Computed values

dried amorphous SiO2 with 1.4 × 10¹⁴ free OH/cm² and strained, exposed surface Si, reaction SiH4 → SiH3* + H* (opening one of the surface's Si-O bonds), 1.45 nm² cell, gas at 10 Pa by transition-state theory on optB88-vdW//r2SCAN+rVV10 (remark: r2SCAN+rVV10 missed its lab check on sticking probabilities; one patch of a glass that a learned potential made; the product can fall back, so it assumes a further step that takes 1 s; the slab has a lower form) → log10(r_net / s⁻¹) per site at 150 °C, competing reactions neglected 0.0, log10(r_net / s⁻¹) per site at 250 °C, competing reactions neglected 0.3, log10(r_net / s⁻¹) per site at 350 °C, competing reactions neglected -0.3, log10(r_net / s⁻¹) per site at 450 °C, competing reactions neglected -1.7